{"formula": "Si3H8* dissociation into SiH3SiH2SiH2* and H* on Si-terminated NbSi2(10-12) with 5.2 preadsorbed I atoms per nm²", "case": "surface cell area 1.53 nm²", "xc": "optB88-vdW//rev-vdW-DF2", "remark": "the same calculation in rev-vdW-DF2 missed its lab check on clean surfaces' barriers; the layer rearranges into a higher form than its reference, and a lower one may exist; the surface itself rearranges; no saddle, as the path falls straight to the products", "maximum energy along the proposed path relative to the separately adsorbed products [eV]": 0.82}